First-principles data

[scalar-relativistic r2SCAN] two-atom system of uncharged Sb and Hg in free space, Φ = V/VC, with VC the bare-nucleus Coulomb repulsion, lowest electronic state found (remark: not checked against measurements): screening function at r = 0.9 Å = 0.00832, screening function at r = 1 Å = 0.00590, screening function at r = 1.1 Å = 0.00418, screening function at r = 1.2 Å = 0.00296, screening function at r = 1.3 Å = 0.00208, screening function at r = 1.4 Å = 0.00146
[scalar-relativistic r2SCAN] two-atom system of uncharged K and Te in free space, Φ = V/VC, with VC the bare-nucleus Coulomb repulsion, lowest electronic state found (remark: not checked against measurements): screening function at r = 0.6 Å = 0.0429, screening function at r = 0.7 Å = 0.0298, screening function at r = 0.8 Å = 0.0216, screening function at r = 0.9 Å = 0.0162, screening function at r = 1 Å = 0.0123, screening function at r = 1.1 Å = 0.00940